{"compound": "CaSrS₄", "space_group": "#13", "method": "hybrid DFT (HSE06)", "average nearest-neighbor distance around Sr (CN = 8) [Å]": 3.040}